Crystal; Symmetry; Method; Average volume per atom [Å³/atom]
Ti2TaVGe4Si4; C222; DFT-r2SCAN; 15